First-principles data

We ran PET-OMat-S (machine-learned potential) on Na5Li3 intermetallic in Im-3m and found that its alloy formation energy referenced to the Im-3m phases of sodium and lithium is 48.01 meV atom⁻¹ and its isotropic Poisson ratio (VRH) is 0.334.